DFT results

| Crystal | Space group | Case | Method | Result |
|---|---|---|---|---|
| HfSnO4 | P-4m2 | - | revPBE | calculated band gap 1.48 eV |
| tetragonal Ag1 Cu2 Ni1 | #119 | uniaxially strained by -2.4% along [110] | r²SCAN | density of states within about 0.2 eV of the Fermi level 0.445 states/eV per atom; mean Fermi velocity 6.176 10⁵ m/s; energy relative to the unstrained cell 3.677 meV/atom; uniaxial stress, positive in tension -3.998 GPa |